DFT results

Within DFT (r2SCAN), AsTa [I4_1md] is found to have a density of 12.25 g cm⁻³, a crystal binding energy relative to isolated atoms of 6.05 eV per atom and a DOS at the Fermi level of 0.045 per eV per atom.
Within DFT (r2SCAN), CoPPt [P4/nmm] is found to have a density of 12.58 g cm⁻³, an energy relative to the most stable decomposition products of 50 meV/atom, a crystal binding energy relative to isolated atoms of 5.02 eV per atom and a DOS at the Fermi level of 0.24 per eV per atom.
Within r2SCAN+rVV10, BeHgTe2 [Pna2_1] is found to have a density of 6.97 g cm⁻³, an energy relative to the most stable decomposition products of 14 meV/atom and a crystal binding energy relative to isolated atoms of 2.71 eV per atom.
Na2Ti4O9 [P-1] was studied in r2SCAN+rVV10, where its density equals 3.63 g cm⁻³, its energy relative to the most stable decomposition products equals 11 meV/atom and its crystal binding energy relative to isolated atoms equals 6.30 eV per atom.
SrSc2O4 [Cmcm] was studied in DFT (r2SCAN), where its density equals 4.56 g cm⁻³, its energy relative to the most stable decomposition products equals 32 meV/atom and its crystal binding energy relative to isolated atoms equals 6.65 eV per atom. In the lab, SrSc2O4 (Pnma) shows a density of 4.59 g/cm³.
SbB7O12 [P1] was studied in DFT (r2SCAN), where its density equals 2.74 g cm⁻³, its energy relative to the most stable decomposition products equals 30 meV/atom and its crystal binding energy relative to isolated atoms equals 6.38 eV per atom.
Within r2SCANh, TlCuZn10S12 [Cm] is found to have a density of 4.51 g cm⁻³ and an energy relative to the most stable decomposition products of 23 meV/atom.
Within DFT (r2SCAN), Pd9Zn9Si2 [P21/c] is found to have a density of 9.15 g cm⁻³, an energy relative to the most stable decomposition products of 35 meV/atom, a crystal binding energy relative to isolated atoms of 3.48 eV per atom and a DOS at the Fermi level of 0.22 per eV per atom.
CdO3Ra2 [Pnma] was studied in r2SCAN+rVV10, where its density equals 8.54 g cm⁻³, its energy relative to the most stable decomposition products equals 23 meV/atom and its crystal binding energy relative to isolated atoms equals 4.36 eV per atom.
Within DFT (r2SCAN), Ge4Pd2Th3 [C2/m] is found to have a density of 10.06 g cm⁻³, an energy relative to the most stable decomposition products of -33 meV/atom, a crystal binding energy relative to isolated atoms of 5.53 eV per atom and a DOS at the Fermi level of 0.38 per eV per atom.
La4O13Si4 [P2_1] was studied in DFT (r2SCAN), where its density equals 4.74 g cm⁻³, its energy relative to the most stable decomposition products equals 27 meV/atom and its crystal binding energy relative to isolated atoms equals 6.80 eV per atom.
Within DFT (r2SCAN), Au2HfMgO4 [C2/c] is found to have a density of 10.14 g cm⁻³, an energy relative to the most stable decomposition products of 64 meV/atom and a crystal binding energy relative to isolated atoms of 5.43 eV per atom.
Within DFT (r2SCAN), CuLi [Pm-3m] is found to have a density of 4.73 g cm⁻³, an energy relative to the most stable decomposition products of 126 meV/atom, a crystal binding energy relative to isolated atoms of 2.64 eV per atom and a DOS at the Fermi level of 0.29 per eV per atom.
AlBiO3 [R-3] was studied in r2SCAN+rVV10, where its density equals 6.70 g cm⁻³, its energy relative to the most stable decomposition products equals 63 meV/atom and its crystal binding energy relative to isolated atoms equals 5.26 eV per atom. In the lab, AlBiO3 (perovskite, R3c) shows a density of 8.201 g/cm³ (from unit-cell volume).
Within r2SCAN+rVV10, Al3BO6 [Pnma] is found to have a density of 3.79 g cm⁻³, an energy relative to the most stable decomposition products of 5 meV/atom and a crystal binding energy relative to isolated atoms of 6.65 eV per atom.
Within DFT (r2SCAN), Ir3Ni2Zn3 [Cmmm] is found to have a density of 14.21 g cm⁻³, an energy relative to the most stable decomposition products of 118 meV/atom, a crystal binding energy relative to isolated atoms of 4.46 eV per atom and a DOS at the Fermi level of 0.97 per eV per atom.
Within DFT (r2SCAN), CN3Ti4 [Pm-3m] is found to have a density of 5.30 g cm⁻³, an energy relative to the most stable decomposition products of 5 meV/atom, a crystal binding energy relative to isolated atoms of 6.82 eV per atom and a DOS at the Fermi level of 0.36 per eV per atom.
AlO12ScW3 [P2_13] was studied in DFT (r2SCAN), where its density equals 4.48 g cm⁻³, its energy relative to the most stable decomposition products equals 17 meV/atom and its crystal binding energy relative to isolated atoms equals 6.54 eV per atom.
Mg9In14GeS32 [P1] was studied in DFT (r2SCAN), where its density equals 3.90 g cm⁻³, its energy relative to the most stable decomposition products equals 31 meV/atom and its crystal binding energy relative to isolated atoms equals 3.66 eV per atom.
Y3Au4Zn2 [Amm2] was studied in DFT (r2SCAN), where its density equals 10.51 g cm⁻³, its energy relative to the most stable decomposition products equals 9 meV/atom, its crystal binding energy relative to isolated atoms equals 4.01 eV per atom and its DOS at the Fermi level equals 0.58 per eV per atom.
Within r2SCAN+D4, Cd(NH3)F2·H2O [Cm] is found to have a density of 3.60 g cm⁻³ and an energy relative to the most stable decomposition products of 24 meV/atom.
Within r2SCAN+D4, Cl2O11Ta5 [Amm2] is found to have a density of 6.80 g cm⁻³, an energy relative to the most stable decomposition products of 58 meV/atom and a DOS at the Fermi level of 0.18 per eV per atom.
Ge2Sn [Pmma] was studied in DFT (r2SCAN), where its density equals 5.45 g cm⁻³, its energy relative to the most stable decomposition products equals 70 meV/atom, its crystal binding energy relative to isolated atoms equals 3.60 eV per atom and its DOS at the Fermi level equals 0.05 per eV per atom.
H2LiO4V [P1] was studied in r2SCAN+rVV10, where its density equals 2.42 g cm⁻³ and its crystal binding energy relative to isolated atoms equals 4.76 eV per atom.